Simulation summary

According to PBEsol on rescaled r2SCAN geometries, a free-standing 1.32 nm diameter [111] nanowire of CoSi in P213 (98 atoms per repeat, as Co49Si49, 300 K, current along the wire) (remark: not checked against measurements) has a ballistic conductance of 3.32 G₀, a ballistic conductance per cross-sectional area of 0.189 ×10¹⁵ S/m², a ratio to the bulk's ballistic conductance per area of 2.43, a ratio to the bulk's conductivity (at the same constant relaxation time) of 1.85 and a share of the ballistic conductance in the majority spin channel of 61 %.
At the optB88-vdW//rev-vdW-DF2 level, CH3CO adsorbed on the Ir(100) surface (remark: the same calculation in rev-vdW-DF2 missed its lab check) shows a formation energy (against CH4(g), H2O(g) and H2(g)) of 1.00 eV.
According to HSE06, regular Si-O bond near the a-La2O3/a-SiO2 interface (2.7 Å into the amorphous SiO2 from interface 1, total charge 0, reaction: Si-O + HCl → Si-Cl + H-O) (remark: one path at one site in one model; may include a change elsewhere in the stack; not checked against measurements) has an energy of the initial state relative to the neutral site alone and HCl in the gas of -0.02 eV, an energy of the transition state relative to the neutral site alone and HCl in the gas of 3.00 eV and an energy of the final state relative to the neutral site alone and HCl in the gas of -0.63 eV.
According to r2SCAN, an In atom (bonded to 5 O; 3.11 Å from the defect) at interstitial H (charge -1; as a hydroxyl; nearest metals Zn at 2.5 Å, In at 2.8 Å, Zn at 2.9 Å, Zn at 3.1 Å and In at 3.1 Å) in amorphous In-Zn oxide (In:Zn = 1:2) (remark: not checked against measurements; a learned potential made the glass; it may ionize in a larger cell; metals trap two of the electrons, and in HSE06 such forms are almost never as stable as charge +1; without the cell's charged background, about 0.2 eV higher per unit of positive charge; with the core hole its sign may differ) has an initial-state In 1s binding-energy shift (relative to its element's mean in the defect-free film) of -0.04 eV and an initial-state In 1s binding-energy shift (relative to the same atom without the defect) of -0.02 eV.
At the r2SCAN ΔSCF level, the Cu_Ga–S_As center in zinc blende GaAs (charge -1, atom: As with 1 Cu at 2.37 Å and 3 Ga at 2.42 to 2.43 Å, 2.4 Å from the defect) (remark: such values missed their lab check; one k-point can split like atoms by about 0.3 eV) shows a core-level As 3d binding-energy shift (relative to the perfect crystal) of -0.69 eV, an initial-state part of the As 3d shift (relative to the perfect crystal) of -0.70 eV and a final-state (screening) part of the As 3d shift (relative to the perfect crystal) of 0.01 eV.
According to HSE06, a Si dangling bond plus S, back-bonded to two Si and one O, near the interface of a HfO2/SiO2 stack on Si(001) (interface 4 (lower Si(001) face in contact with SiO2), 0.5 Å into the Si) (remark: one site in one model; the site was built around H, so may be tight; a lower structure may be missing; its depth differs with its charge; not checked against measurements) has a binding energy (positive if bound) relative to a free S atom (charge -1 before and after) of 4.64 eV, a binding energy (positive if bound) relative to a free S atom (Fermi level at mid-gap of Si) of 4.11 eV and a binding energy (positive if bound) relative to a free S atom (Fermi level at the CBM of Si) of 4.64 eV.
At the HISS level, the Zr_Si–O_i center in α-quartz SiO2 in P3221, trigonal (total magnetic moment 1 μB for q = -1 and 0 μB for q = -2, metastable configuration at q = -1) (remark: such values missed their lab check) shows an emission width at 0 K (electron capture at charge -1) of 0.75 eV and an emission width at 0 K (hole capture at charge -2) of 0.70 eV.
At the r2SCAN+rVV10 level, rock salt Zn0.67Mg0.33O with Sc on 8.33% of the cation sites and compensating vacancies on 4.17% of the cation sites (stress-free, one quasi-random Zn26Mg16Sc4O48 cell) shows an effective coordination number of Zn of 5.9, a mean bond length of Zn of 2.122 Å, an effective coordination number of Mg of 5.9, a mean bond length of Mg of 2.106 Å, an effective coordination number of Sc of 5.9 and a mean bond length of Sc of 2.105 Å.
According to LAK on r2SCAN geometries, an In atom (bonded to 6 O; 3.92 Å from the defect) at an O vacancy holding two H (charge 0; as two H on metals; the missing O was bonded to 2 In and 2 Ga; nearest metals In at 1.9 Å, Ga at 2.1 Å, In at 2.1 Å, Ga at 2.9 Å and Ga at 3.4 Å) in amorphous InGaO_x (In/Ga = 2/1) (remark: such values missed their lab check, which had only other elements; a learned potential made the glass; includes a lasting rearrangement of the glass) has a quadrupole coupling C_Q of ¹¹⁵In of 206 MHz.
According to r2SCAN on r2SCAN+rVV10 geometries, one Ne atom in amorphous Ta2O5 (at one cell's lowest site, centred 2.55 Å from the nearest atom of the undisturbed glass, closest contact Ne to O 2.63 Å) (remark: not checked against measurements; a learned potential made the glass) has a solution energy (from the free gas, negative if bound) of 0.05 eV.
At the HSE06 level, Al on Ge's site next to Hf on Ge's site in alpha-quartz GeO2 in P3121 (charge 0, spin 1/2, about C1 symmetry, nucleus: Al with 4 O at 1.71 to 1.81 Å, part of the defect, 1.81 Å from the atom with the most spin) (remark: HSE06, which gave the structure, may spread the hole too far) shows a quadrupole coupling eQVzz/h of ²⁷Al of 13.8 MHz, a field-gradient asymmetry η of 0.59, a net spin on the atom (in its Voronoi cell) of -0.013 electrons, a net s spin on the atom (in its PAW sphere) of -0.003 electrons, a net p spin on the atom (in its PAW sphere) of -0.007 electrons and a net d spin on the atom (in its PAW sphere) of -0.003 electrons.
According to r2SCAN ΔSCF on r2SCAN+rVV10 geometries, a Si atom (in C6H18N3Si; bonded to 3 N, and to 2 Pd of the surface) of reacted SiH(NMe2)3 (split into C6H18N3Si (on Pd) and H (on Pd)) on bare Pd(111) slab (adsorption density 0.95 nm⁻²) (remark: its lab check passed, but had no case like this; other products may be lower) has a core-level Si 2p3/2 binding energy (from the Fermi level, calibrated to one measured line) of 100.85 eV.
According to rev-vdW-DF2, the band of the antisymmetric C-H stretch of CH3 bonded to N (the 3rd highest in wavenumber of 3 such; 3 modes per cell) at the reacting site after the step N-H* + Hf(NMe2)4 → N-Hf(NMe2)3* + HNMe2 on a-Si3N4 surface model with NH2 and NH terminations (areal densities of 4.3 and 4.3 nm⁻², respectively) (1.2 nm² surface cell) (remark: such values missed their lab check in r2SCAN+rVV10; one small patch, and a learned potential made the glass; the product may have lower forms) has a harmonic wavenumber (intensity-weighted mean) of 2858 cm-1.
According to r2SCAN+rVV10, layered hexagonal (held flat) AlN with Mg on 16.7% of the cation sites and Hf on 16.7% of the cation sites (clamped to the wurtzite phase's (0001) plane at +3% biaxial strain, one quasi-random Al32Mg8Hf8N48 cell) (remark: not checked against measurements) has a lattice constant a of 3.333 Å and a lattice constant c of 4.372 Å.
According to PBEsol on HSE06 geometries, a Nb_Ga center in β-Ga2O3 (q = +1, S = 1/2, 6-fold coordinated Ga site with a mean O–Ga distance of 2.00 Å, approximate Cs symmetry) has a net spin on all the Ga atoms of 0.08 electrons, a net spin on all the Nb atoms of 0.70 electrons and a net spin on all the O atoms of 0.22 electrons.
At the PBEsol ΔSCF on r2SCAN+rVV10 geometries level, a C atom (in C2H4; bonded to 2 H and C, and to Si of the surface; one of 2 alike) of reacted C2H4 (inserted into a surface Si-Si bond) on fluorine-passivated Si(100)-2×1 surface with a single F on every dimer atom (adsorption density 0.85 nm⁻²) (remark: not checked against measurements; other products may be lower) shows a core-level C 1s binding-energy shift (relative to C bonded to 2 H and C in gaseous C2H4) of -0.48 eV.